First-principles data

bare (0001) surface of α-Al2O3, N atom (bonded to H and 2 C) of intact adsorbed pyrrole, 0.73 nm⁻² coverage | r2SCAN ΔSCF on r2SCAN+rVV10 geometries | nitrogen 1s ionisation energy referred to the adsorbate-free surface's vacuum level after calibration against a single measured line: 405.88 eV
low-cristobalite SiO2(101) with 4.9 single silanol groups per square nanometre, reaction O-Si(nPr)Cl2* + H → O-SiCl2* + C3H8 (ligand's removal by a hydrogen atom; following O-H* + Si(nPr)Cl3 → O-Si(nPr)Cl2* + HCl; the grafted Si is bonded to one O of the surface), lateral cell area of 1.63 nm² | HSE06-D3(BJ)//r2SCAN+rVV10 (remark: not checked against measurements) | adsorption energy prior to reaction, negative for binding: 0.01 eV | reaction energy from separated reactants to separated products: -0.34 eV | reaction energy from separated reactants to adsorbed products, before desorption: -0.61 eV | ΔE_des of the gaseous product: 0.27 eV
ferroelectric lithium tantalate (space group R3c, No. 161), substitutional In impurity at the Ta site | r2SCAN meta-GGA | number of unpaired spins in charge state +2: 0.0 | number of unpaired spins in charge state -1: 1 | number of unpaired spins in charge state -2: 0.0
amorphous GaZnO_x (Ga/Zn = 1/2), Zn atom (bonded to 5 O; to 4 O without the defect; 2.51 Å from the defect) at an O vacancy holding two H (charge +2; as one H on metal and a hydroxyl; the missing O was bonded to 1 Ga and 3 Zn; nearest metals Ga at 1.9 Å, Zn at 1.9 Å, Zn at 2.1 Å, Zn at 2.8 Å and Zn at 3.3 Å) | r2SCAN meta-GGA (remark: such values missed their lab check; a learned potential made the glass) | ⁶⁷Zn quadrupolar coupling constant C_Q: 17.2 MHz | quadrupolar asymmetry parameter ηQ: 0.18
non-crystalline InGaZnO4 formed by cooling at 270 kelvin per picosecond, O atom (bonded to 1 In, 1 Ga and 2 Zn; 3.67 Å from the defect) at an O vacancy (charge 0; the missing O was bonded to 2 In and 1 Ga; nearest metals Ga at 1.6 Å, In at 1.7 Å, In at 2.5 Å, In at 3.5 Å and In at 3.5 Å) | r2SCAN meta-GGA (remark: not checked against measurements; a learned potential made the glass; with the core hole its sign may differ) | O 1s binding energy shift in the initial-state approximation, relative to the O mean in the pristine film: 0.54 eV | change in the atom's initial-state O 1s binding energy on introducing the defect: -0.10 eV
free pair of neutral argon and bismuth atoms, lowest electronic state found, relative to the separated-atom limit | scalar-relativistic MP2 (remark: not checked against measurements; lacks spin-orbit coupling, which matters here) | interaction energy at a separation of 1.6 Å: 21.81 eV | interaction energy at a separation of 1.8 Å: 10.97 eV | interaction energy at a separation of 2 Å: 5.830 eV | interaction energy at a separation of 2.2 Å: 3.418 eV | interaction energy at a separation of 2.4 Å: 2.320 eV | interaction energy at a separation of 2.6 Å: 1.292 eV
adsorbed cyclo-CH(O)CH2CH2CHCHCH on the (111) surface of rhodium | RPBE//rev-vdW-DF2 (remark: the same calculation in rev-vdW-DF2 missed its lab check) | E_f [H2O(g)/CH4(g)/H2(g) reference]: 7.57 eV
clean NiAl(110) slab, surface Ni atom (bonded to 6 Al and 4 Ni, and to P of the adsorbate; level with the adsorbate-free surface's top heavy atom) beside intact adsorbed PH3, 1.08 nm⁻² coverage | r2SCAN ΔSCF on r2SCAN+rVV10 geometries (remark: its lab check passed, but had no case like this) | BE(Ni 2p3/2) relative to the Fermi edge with single-line experimental calibration: 853.25 eV | ΔEB(Ni 2p3/2) relative to the substrate line: 0.38 eV | initial-state contribution to the Ni 2p3/2 core-level shift relative to the substrate peak: 0.45 eV | Ni 2p3/2 XPS shift due to final-state effects, measured from the substrate's own peak: -0.07 eV
the reaction Co(iPr-amd)2* → Co(CH3CH(CH2)NC(CH3)NCH(CH3)CH3)(iPr-amd)* + H* on Co/Si-terminated CoSi(100), iPr-amd: N,N'-diisopropylacetamidinate | rev-vdW-DF2 (remark: this method puts whole depositions too far uphill; close to its periodic image, so may depend on the cell's size) | surface reaction energy ΔE, each adsorbate in its own cell: -0.16 eV
monoclinic ZrO2(001) on amorphous SiO2, model's 39 O atoms bonded to four Zr in the monoclinic ZrO2 in a stack | PBEsol on HSE06 geometries (remark: atoms' shifts narrowly missed their lab check; one small model of the interface) | mean initial-state O 1s binding-energy shift (relative to the mean line inside the monoclinic ZrO2): 0.22 eV | lowest initial-state O 1s binding-energy shift (relative to the mean line inside the monoclinic ZrO2): -0.07 eV | highest initial-state O 1s binding-energy shift (relative to the mean line inside the monoclinic ZrO2): 0.44 eV
bond scission of adsorbed CH2C(O)O that gives CH2CO* and O* on copper (111) | harmonic transition-state theory on rev-vdW-DF2 (remark: this method missed its lab check on barriers) | 200 °C forward rate constant, log10(k/s⁻¹): 4.0 | 300 °C forward rate constant, log10(k/s⁻¹): 5.8 | 400 °C forward rate constant, log10(k/s⁻¹): 7.0 | log10 kb (s⁻¹ per site, unit coverages) at 300 °C: 12.9
h-BN (space group P63/mmc), C on B's site, at the measured lattice, charge 0, spin 1/2, about C3v symmetry, nucleus: C with 3 N at 1.41 Å, part of the defect and with the most spin | r2SCAN on HSE06 geometries (remark: in a test radical the isotropic part was over 25% off the all-electron value) | isotropic HFCC for ¹³C: 158 MHz | ¹³C anisotropic hyperfine parameter b (A∥ = a + 2b): 72.1 MHz